Simulation summary

Formula	Symmetry	Case	Method	Remark	Result
the reaction SiH3Cl* → SiH3* + Cl* on Ni/Si-terminated NiSi(111) precovered with 1.3 iPr-amd per nm²	-	1.54 nm² cell, iPr-amd: N,N'-diisopropylacetamidinate	r2SCAN+rVV10//rev-vdW-DF2	not checked against measurements; an adsorbed state may be short-lived	energy of reaction with all species adsorbed separately -1.35 eV
anatase O2Ti	#141	yttrium on the titanium site complexed with magnesium on the titanium site (Y_Ti–Mg_Ti), charge -1, atom: O with 1 O at 1.49 Å, 1 Mg at 1.98 Å, 1 Ti at 2.02 Å and 1 Y at 2.25 Å, 2.0 Å from the defect	r2SCAN ΔSCF	such values missed their lab check	binding-energy shift of the O 1s photoemission peak from its position in the defect-free material 2.40 eV; O 1s initial-state CLS vs. defect-free bulk 1.82 eV; final-state contribution to the O 1s core-level shift relative to the perfect crystal 0.58 eV
cassiterite (O2Sn)	-	calcium on the tin site (Ca_Sn), total spin moment of 1 μB in the -1 charge state and 0 μB in the -2 charge state	HISS	from an extrapolated curve; such barriers missed their lab check, and real ones can be far lower	classical hole capture barrier at charge -2 from the configuration coordinate diagram 0.05 eV
the aqueous cleavage of the Si-H bond of Si(GeH3)3-H (a cluster model of SiGe) by water (helped by NH3)	-	3 further explicit waters, etchant at 1 mol/L, associative path	ωB97M-V/C-PCM//B3LYP-D4	this method missed its lab check	free energy of activation ΔG_act (25 °C, max. rise from reactants or any prior minimum) 108.3 kJ mol⁻¹; log10 k (Eyring, per bond, k in s⁻¹, 25 °C, 1 M etchant) -6.2